Calculated properties

Task: estimate the r2SCAN+U result for CrF2 (space group P21/c).
Answer: mass density 3.81 g/cm3 and ΔE vs. competing phases 14 meV/atom
In experiments on it, the density is 3.79 g/cm³ (298 K).

Q: What does r²SCAN give for trigonal Al4NpPt15 (space group P3m1)?
A: The mass density is 17.62 g/cm3, the ΔE vs. competing phases is 89 meV/atom, the cohesive energy per atom is 5.88 eV per atom and the total DOS at the Fermi energy is 0.73 per eV per atom.

Q: What does r2SCAN+U give for rhombohedral K2MnO7V2 (space group R-3m)?
A: The mass density is 2.74 g/cm3 and the ΔE vs. competing phases is 32 meV/atom.

Task: estimate the r²SCAN result for tetragonal AsRh2 (space group P4/nmm).
Answer: mass density 10.46 g/cm3, ΔE vs. competing phases 161 meV/atom, cohesive energy per atom 4.95 eV per atom and total DOS at the Fermi energy 0.66 per eV per atom

Q: What does r²SCAN give for tetragonal Ba8GeMn (space group P4/nmm)?
A: The mass density is 3.57 g/cm3.

Q: What does r²SCAN give for tetragonal sodium thioantimonate (space group I-42m)?
A: The mass density is 2.30 g/cm3 and the ΔE vs. competing phases is 31 meV/atom.

Q: What does r²SCAN give for monoclinic AsNiO5Rh (space group C2/c)?
A: The mass density is 5.59 g/cm3, the ΔE vs. competing phases is 46 meV/atom and the cohesive energy per atom is 4.53 eV per atom.

Q: What does r2SCAN+U give for triclinic BeF9Ni2 (space group P1)?
A: The mass density is 3.97 g/cm3 and the ΔE vs. competing phases is 62 meV/atom.

Q: What does r2SCAN+U give for rhombohedral Cl6PtV (space group R-3)?
A: The mass density is 4.47 g/cm3 and the ΔE vs. competing phases is 102 meV/atom.

Q: What does r²SCAN give for tetragonal NbO2Ti (space group P4mm)?
A: The mass density is 6.06 g/cm3, the cohesive energy per atom is 6.66 eV per atom and the total DOS at the Fermi energy is 0.39 per eV per atom.

Task: estimate the r2SCAN+rVV10 result for rhombohedral CuGa (space group R-3m).
Answer: mass density 7.65 g/cm3, cohesive energy per atom 3.59 eV per atom and total DOS at the Fermi energy 0.295 per eV per atom

Q: What does r²SCAN give for BaCu4Al4 (space group I4/m) (no spin)?
A: The mass density is 5.07 g/cm3, the cohesive energy per atom is 3.81 eV per atom and the total DOS at the Fermi energy is 0.182 per eV per atom.